At the ωB97M-V//ωB97X-D3(BJ) level, gaseous Pt(CO)3(PMe3) (name: tricarbonyl(trimethylphosphine)platinum) shows an energy change on structural relaxation of the cation after vertical ionization of -0.66 eV.